Computed values

DFT-PBE gives HfV2H4 [I41/a, tetragonal] (+1% biaxial strain in the (100) plane) a density of states within about 0.4 eV of the Fermi level of 0.494 states/eV per atom, an energy relative to the unstrained cell of 1.143 meV/atom and a mean in-plane stress, positive in tension of 2.369 GPa. PBEsol+D3(BJ) gives strontium magnesium fluoride [Cmc21, orthorhombic] a computed band gap of 6.46 eV. AM05 predicts that ordered Mg0.5Zn0.5O [P3m1, trigonal] has a volume of 12.0 Å³ per atom. LAK predicts that MgCoO2 [R-3m] has a largest spin moment on one atom of 2.681 μB. DFT (r2SCAN) predicts that KSn2Cl5 [I4/mcm, tetragonal] (at 2 GPa) (remark: doubtful) has a mean electron effective mass of 0.46 electron masses. B3LYP predicts that CdSnS2 [P-6m2, hexagonal] has a computed smallest direct gap of 1.539 eV. MACE-MPA-0 (machine-learned potential) predicts that Co3PdGeSi3 [Pm] has a volume of 12.8 Å³ per atom. LAK gives Ba2ScTaO6 [Pmm2] (-3% biaxial strain in the (010) plane, other dimensions held) a mean electron effective mass of 0.46 electron masses.